Calculated properties

Crystal & Space group & Case & Functional & Remark & Result \\
\hline
PbGe$_2$SnTe$_5$ & P3m1 & pressurized to 1 GPa & r2SCAN+rVV10 & doubtful & density of states within about 0.2 eV of the Fermi level 0.390 states/eV per atom \\
Ni$_2$GeSi & Pmn2$_1$ & - & PBEsol & - & density of states within about 0.2 eV of the Fermi level 0.289 states/eV per atom \\
Zr$_2$MoRh$_3$ & R-3m & +3% isotropic strain within the (0001) plane & r²SCAN & - & density of states within about 0.2 eV of the Fermi level 0.952 states/eV per atom \\
WReSSe3 & P3m1 & - & LDA & - & density of states within about 0.2 eV of the Fermi level 0.464 states/eV per atom \\
Ag$_2$H$_2$PCl & Amm2 & pressurized to 3 GPa & LDA & - & density of states within about 0.2 eV of the Fermi level 0.068 states/eV per atom \\
MnFeB$_8$ & P2/m & strained +2.25% in shear between [100] and [010] & PBE & - & density of states within about 0.2 eV of the Fermi level 0.193 states/eV per atom; spin polarisation near the Fermi level -11.59 %; largest spin moment on one atom 0.505 μB; energy relative to the unstrained cell 2.400 meV/atom; shear stress 4.708 GPa \\
AlAg & C2/m & - & PBEsol & - & density of states within about 0.2 eV of the Fermi level 0.225 states/eV per atom \\
PdNiSi & P-62m & +2% isotropic strain within the (11-20) plane & PBE & - & density of states within about 0.2 eV of the Fermi level 0.259 states/eV per atom; energy relative to the unstrained cell 6.739 meV/atom; mean in-plane stress, positive in tension 3.997 GPa \\
AgLi & P4/mmm & - & PBE & - & density of states within about 0.2 eV of the Fermi level 0.300 states/eV per atom; mean Fermi velocity 9.405 10⁵ m/s \\
VNb$_2$TaC$_4$ & R3m & under uniaxial strain of +1.5% in the [0001] direction & optB88-vdW & - & density of states within about 0.2 eV of the Fermi level 0.411 states/eV per atom \\
delafossite PdCoO$_2$ & R-3m & - & PBEsol & doubtful & density of states within about 0.2 eV of the Fermi level 0.164 states/eV per atom \\
Al$_2$Cu & P-3m1 & +1.5% isotropic strain within the (11-20) plane & PBE & - & density of states within about 0.2 eV of the Fermi level 0.245 states/eV per atom; mean Fermi velocity 10.28 10⁵ m/s; energy relative to the unstrained cell 3.765 meV/atom; mean in-plane stress, positive in tension 2.669 GPa \\